{"compound": "ScRhIr2B", "space_group": "P4/mmm, no. 123", "method": "DFT-r2SCAN", "ρλ figure of merit along the worst transport axis [×10⁻¹⁶ Ω m²]": 13.7}
{"compound": "SrPdBi", "space_group": "P-6m2", "method": "r²SCAN+rVV10", "plasma frequency ω_p [eV]": 4.56, "square root of the mean-square Fermi velocity [×10⁵ m/s]": 7.01, "ρ·λ [×10⁻¹⁶ Ω m²]": 17.1, "minimum plasma frequency [eV]": 4.37, "ħω_p (max) [eV]": 4.92, "product of resistivity and electron mean free path along the most favourable axis [×10⁻¹⁶ Ω m²]": 13.3}